monoclinic hafnium trialuminide (HfAl3) (C2/m), neutral vacant Al site (VAl) (site 1 of 3), 32-atom cell | GGA-PBEsol | N(E) within ~0.4 eV of EF: 0.285 states/eV per atom
cubic Nb6SnPb (Pm-3) | GGA-PBE (remark: doubtful) | N(E) within ~0.4 eV of EF: 1.026 states/eV per atom
orthorhombic Ni3AgCu2Sn2 (Cmmm) | r²SCAN | N(E) within ~0.4 eV of EF: 0.483 states/eV per atom
tetragonal ordered Ta0.5Nb0.5 (P4/nmm), Hf-on-Ta substitution (HfTa) (next to 4 Nb and 4 Ta), 25% Hf | GGA-PBE | N(E) within ~0.4 eV of EF: 1.433 states/eV per atom
tetragonal Zr2CN (P4/mmm), B-on-N substitution (BN), 1 in 8 | GGA-PBE | N(E) within ~0.4 eV of EF: 0.217 states/eV per atom
rhombohedral In2Ga2As3Sb (R3m), neutral vacant In site (VIn) (site 1 of 2), 32-atom cell | LDA (remark: doubtful) | N(E) within ~0.4 eV of EF: 0.279 states/eV per atom
tetragonal LaPd2Ge2 (I4/mmm), neutral antisite La on the Pd sublattice (LaPd), 25-atom cell | r²SCAN+D3(BJ) | N(E) within ~0.4 eV of EF: 0.430 states/eV per atom
Nb2CS2, freestanding sheet | LDA | N(E) within ~0.4 eV of EF: 0.273 states/eV per atom